DFT results

Compound	System	Functional	Remark	Result
pristine β-Ga2O3(010)	Si atom (in C4H12NSi; bonded to N and 2 C, and to O of the surface) of reacted SiMe2(NMe2)2 (split into C4H12NSi (on Ga and O) and C2H6N (on Ga)), coverage 0.73 per nm²	HSE06 ΔSCF on r2SCAN+rVV10 geometries	not checked against measurements; the surface is metastable, as it has a lower form; other products may be lower	silicon 2p3/2 binding energy minus that of silicon bonded to 2 nitrogen and 2 carbon atoms in gaseous SiMe2(NMe2)2 1.78 eV
bare Mo(110)	Si atom (in BrSi; bonded to Br, and to 4 Mo of the surface) of reacted SiBr4 (split into BrSi (on Mo) and 3 × Br (on Mo)), coverage 0.89 per nm²	RPBE ΔSCF on r2SCAN+rVV10 geometries	not checked against measurements; other products may be lower	XPS chemical shift of Si 2p3/2 vs. Si bonded to 4 Br in SiBr4(g) (adsorbate-free surface work function added) -5.78 eV
hydroxylated monoclinic HfO2 (-111) facet with 2.3 terminal OH and 2.3 μ-OH groups per nm²	Si atom (bonded to 4 Br, and to 2 O of the surface) of intact adsorbed SiBr4, coverage 0.76 per nm²	HSE06 ΔSCF on r2SCAN+rVV10 geometries	not checked against measurements; partly dissociated, with a bond stretched by over 18%; at best metastable, as a reacted form is lower	Si 2p3/2 chemical shift referenced to the silicon atom bonded to 4 Br in the free SiBr4 molecule -1.74 eV
dried amorphous SiO2 surface with strained, exposed Si and a free OH density of 1.4 nm⁻²	Si atom (bonded to 2 H and 2 N) of intact adsorbed SiH2(NHtBu)2, coverage 0.69 per nm²	HSE06 ΔSCF on r2SCAN+rVV10 geometries	not checked against measurements; one small patch, and a learned potential made the glass; the surface is metastable, as it has a lower form	core-level Si 2p3/2 binding-energy shift (relative to Si bonded to 2 H and 2 N in gaseous SiH2(NHtBu)2) 1.57 eV
uncovered (111) face of palladium	Si atom (in ClSi; bonded to Cl, and to 3 Pd of the surface) of reacted Si2Cl6 (split into Cl3Si (on Pd), 2 × Cl (on Pd) and ClSi (on Pd)), coverage 0.95 per nm²	r2SCAN ΔSCF on r2SCAN+rVV10 geometries	not checked against measurements; other products may be lower	EB(Si 2p3/2) + Φ(adsorbate-free surface) − EB(Si 2p3/2, Si bonded to 3 Cl and Si in Si2Cl6 gas) -3.90 eV; Si 2p3/2 XPS shift, initial-state part (ref. Si bonded to 3 Cl and 1 Si in Si2Cl6 gas, Φ of adsorbate-free surface added) -0.94 eV; core-hole relaxation part of the work-function-corrected ΔEB(Si 2p3/2) w.r.t. Si attached to 3 Cl and Si in gas-phase Si2Cl6 (adsorbate-free surface's φ added) -2.96 eV
1 ML H(fcc)/Ru(0001)	Si atom (in a molecule with no bond to the surface; bonded to N and 3 C) of intact adsorbed SiMe3(NMe2), coverage 0.99 per nm²	r2SCAN ΔSCF on r2SCAN+rVV10 geometries	not checked against measurements; the hole is probably overscreened in this small cell	core-level Si 2p3/2 binding-energy shift (relative to Si bonded to N and 3 C in gaseous SiMe3(NMe2), after adding the adsorbate-free surface's work function) -0.68 eV; final-state (screening) part of the Si 2p3/2 shift (relative to Si bonded to N and 3 C in gaseous SiMe3(NMe2), after adding the adsorbate-free surface's work function) -1.29 eV
clean C54-TiSi2(001) slab	Si atom (in SiH2; bonded to 2 H, and to 2 Si and 2 Ti of the surface) of reacted SiH3Cl (split into SiH3 (on Si and Ti) and Cl (on Ti)), coverage 0.64 per nm²	r2SCAN ΔSCF on r2SCAN+rVV10 geometries	not checked against measurements; the thin slab distorts; the surface is metastable, as it has a lower form; other products may be lower	vacuum-referenced Si 2p3/2 BE shift (adsorbate-free substrate's work function added) from the gas-phase SiH3Cl value for Si with bonds to 3 H and Cl -4.30 eV; initial-state part of the Si 2p3/2 shift (relative to Si bonded to 3 H and Cl in gaseous SiH3Cl, after adding the adsorbate-free surface's work function) -0.76 eV; final-state (screening) part of the Si 2p3/2 shift (relative to Si bonded to 3 H and Cl in gaseous SiH3Cl, after adding the adsorbate-free surface's work function) -3.54 eV
uncovered (111) face of aluminum	Si atom (bonded to H and 3 Cl, and to Al of the surface) of intact adsorbed SiHCl3, coverage 0.91 per nm²	r2SCAN ΔSCF on r2SCAN+rVV10 geometries	not checked against measurements; partly dissociated, with a bond stretched by over 18%; at best metastable, as a reacted form is lower	Si 2p3/2 CLS after adding the surface's pre-adsorption work function (ref. Si bonded to H and 3 Cl in SiHCl3 gas) -4.55 eV; initial-state part of the Si 2p3/2 shift (relative to Si bonded to H and 3 Cl in gaseous SiHCl3, after adding the adsorbate-free surface's work function) -1.56 eV; final-state (screening) part of the Si 2p3/2 shift (relative to Si bonded to H and 3 Cl in gaseous SiHCl3, after adding the adsorbate-free surface's work function) -2.99 eV